DFT results

MACE-MPA-0+D3(BJ) (machine-learned potential) run on Ba3 In2 O6 [I4/mmm] finished: energy of formation = -2.4 eV per atom
DFT (r2SCAN) run on SnGeSi [Ima2], (100) surface, 6.2 Å film, hydrogen-capped finished: ionization potential = 4.8 eV
DFT (PBEsol) run on K1 Li1 Nb2 O6 [C2] finished: mean electronic relative permittivity = 4.054, long-wavelength refractive index (mean over directions) = 2.013
DFT (r2SCAN) run on Mo1 N1 [P6_3/mmc], O(N), sublattice concentration 1/16 finished: substitution energy = -0.6 eV
DFT (PBEsol) run on Ag1 Al3 (11-20) surface [P-6m2], 4.3 Å thin film finished: work function = 4.4 eV
DFT (PBE) run on K, (001) film, approximately 8 Å thick, with Pb on the outermost K sites (remark: doubtful) finished: density of states within about 0.2 eV of the Fermi level = 1.219 states/eV per atom
DFT (PBEsol) run on Ge1 Ir1 Pt1 Si1 [Pmc2_1] finished: bulk modulus = 202 GPa
DFT (PBEsol) run on Cu2 Li1 Na1 Se2 [P4mm], Br(Se) (9-fold site), Br doping level: 25% finished: mean distance from the doped site to its 9 nearest neighbours = 3.297 Å, change in volume per atom = 18.59 %
DFT (PBEsol) run on Al6 Nb1 Ti1 [C2/m], In(Al) (next to 8 Al, 1 Nb and 3 Ti), sublattice concentration 1/18 finished: density of states within about 0.4 eV of the Fermi level = 0.323 states/eV per atom
DFT (LDA) run on Sb2Se3 [Pnma], sheet, 1 layer finished: calculated band gap = 0.7 eV [measured: bulk Sb2Se3 (orthorhombic, Pnma): band gap = 1.2 eV (0 K, approximate)]
DFT (PBE) run on GeSi3 [Cm], neutral Si vacancy (site 1 of 9), 36-atom cell (remark: doubtful) finished: net spin moment of the cell = 0.445 μB, largest spin moment on one atom = 0.102 μB
DFT (PBEsol) run on Pt1 Se2, sheet finished: electron affinity = 4.3 eV